First-principles data

We ran LAK on r2SCAN geometries on an O atom (bonded to 1 In and 2 Ga; 2.73 Å from the defect) at interstitial H (charge -1; as H on metal; nearest metals Zn at 1.6 Å, Ga at 1.8 Å, Ga at 2.7 Å, In at 3.1 Å and Ga at 3.3 Å) in amorphous InGaZnO4 (remark: such values missed their lab check; a learned potential made the glass; usually not the lowest form at this charge) and found that its oxygen-17 quadrupolar coupling C_Q is 4.51 MHz.